DFT results

- PhSH adsorbed on amorphous SiO2 with 2.1 OSiMe3 and 2.1 OH per nm², molecularly adsorbed at 0.69 per nm²: rev-vdW-DF2//r2SCAN+rVV10 (remark: not checked against measurements; one small patch, and a learned potential made the glass) adsorption energy E_ads (negative = exothermic) -0.58 eV